Calculated properties

* an O vacancy with added 2 H near the interface of amorphous HfO2 on amorphous SiO2, 0.8 Å into the amorphous SiO2 from interface 1: r2SCAN (remark: one site in one model; not checked against measurements) binding energy (positive if bound) relative to 2 separate atoms of interstitial H 4.0 Å into the amorphous SiO2 (Fermi level at mid-gap of amorphous HfO2) 1.30 eV, binding energy (positive if bound) relative to 2 separate atoms of interstitial H 4.0 Å into the amorphous SiO2 (Fermi level at the CBM of amorphous HfO2) -0.85 eV